Simulation summary

tetragonal Pt2Si(112)/half-Heusler YPtSb(110) / r²SCAN+rVV10 with HSE06 band edges (remark: this method failed a lab check: a barrier's change between two metals on one substrate) / n-SBH 0.681 eV / p-SBH -0.0384 eV
D0a Cu3Al(100)/cubic CdTe(110) / r²SCAN+rVV10 with HSE06 band edges (remark: this method failed a lab check: a barrier's change between two metals on one substrate) / n-SBH 0.192 eV / p-SBH 1.10 eV
monoclinic MoO2(10-1)/orthorhombic Ag2SO4(001) / r²SCAN+rVV10 with HSE06 band edges (remark: this method failed a lab check: a barrier's change between two metals on one substrate) / n-SBH 0.802 eV / p-SBH 2.36 eV
B1 NdSb(100)/orthorhombic GeSe(100) / r²SCAN+rVV10 with HSE06 band edges (remark: this method failed a lab check: a barrier's change between two metals on one substrate; 4f levels left out) / n-SBH 0.739 eV / p-SBH 0.593 eV
Ga/Ga2AsP(110) contact / r²SCAN with HSE06 band edges (remark: this method failed a lab check: a barrier's change between two contacts on one III–V crystal; this method failed a lab check: a barrier's change between two nitrides or other such compounds on Si or Ge) / n-SBH 1.25 eV / p-SBH 0.562 eV
Co(0001) on AlF3(01−12) (rhombohedral trifluoride structure) / r²SCAN+rVV10 with HSE06 band edges / n-SBH 2.29 eV
hexagonal PtSb(10-11)/orthorhombic CaCl2(100) / r²SCAN+rVV10 with HSE06 band edges (remark: this method failed a lab check: a barrier's change between two metals on one substrate) / n-SBH 3.53 eV / p-SBH 3.51 eV
rutile-type IrO2(100)/orthorhombic perovskite BaTiO3(010), coincidence cell 3 / r²SCAN+rVV10 with HSE06 band edges (remark: this method failed a lab check: a barrier's change between two metals on one substrate) / n-SBH 1.08 eV / p-SBH 2.44 eV
hexagonal Ti(10-11)/zircon-type ThSiO4(110) / r²SCAN+rVV10 with HSE06 band edges (remark: this method failed a lab check: a barrier's change between two metals on one substrate) / n-SBH 1.61 eV / p-SBH 5.20 eV
single-layer α-In2Se3 (tetrahedral In down) in contact with Ni(100) / r²SCAN+rVV10 with HSE06 band edges (remark: the sheet didn't stay whole; this method failed a lab check: a barrier's change between two contacts, against spectra) / n-SBH 0.268 eV / p-SBH 1.27 eV
3C-Ag(100)/tetragonal Sr2TiO4(001) / r²SCAN+rVV10 with HSE06 band edges (remark: this method failed a lab check: a barrier's change between two metals on one substrate) / n-SBH 1.10 eV / p-SBH 2.43 eV
D03 LaMg3(100)/hexagonal BN(0001), coincidence cell 2 / r²SCAN+rVV10 with HSE06 band edges (remark: this method failed a lab check: a barrier's change between two metals on one substrate) / n-SBH 1.12 eV / p-SBH 4.40 eV
MoN on SiGe(110) / r²SCAN with HSE06 band edges (remark: this method failed a lab check: a barrier's change between two nitrides or other such compounds on Si or Ge) / n-SBH 0.779 eV / p-SBH 0.255 eV
C49-TiSi2/AlAs(110) contact / r²SCAN with HSE06 band edges (remark: this method failed a lab check: a barrier's change between two contacts on one III–V crystal; this method failed a lab check: a barrier's change between two nitrides or other such compounds on Si or Ge) / n-SBH 0.647 eV / p-SBH 1.35 eV
HfB2/BAs(001) contact / r²SCAN with HSE06 band edges (remark: this method failed a lab check: a barrier's change between two contacts on one III–V crystal; this method failed a lab check: a barrier's change between two nitrides or other such compounds on Si or Ge) / n-SBH 1.22 eV / p-SBH 0.536 eV
amorphous Al0.9P0.1O1.6 on GaN / r²SCAN with hybrid band edges (remark: a learned potential made the glass; this method failed a lab check: barrier for electrons) / conduction band offset (Al0.9P0.1O1.6 relative to GaN) 2.93 eV